Computed values

rhombohedral In2Sc5YN8 (R3m, no. 160)
functional: r2SCAN+D3(BJ)
electron effective mass: 0.49 m_0

orthorhombic SnGeSi2O8 (Pmmm, no. 47), uniaxially strained by +1.5% along [010], zero transverse strain
functional: AM05
electron effective mass: 0.29 m_0

rhombohedral Zn2STe (R3m, no. 160), biaxial ε_∥ = -1.6%, (0001) plane
functional: DFT-PBEsol
remark: doubtful: the gap is so narrow that the bands may be inverted
electron effective mass: 0.10 m_0

orthorhombic InCdScO4 (Imma, no. 74), -1.5% [100] uniaxial strain
functional: DFT-PBE
electron effective mass: 0.26 m_0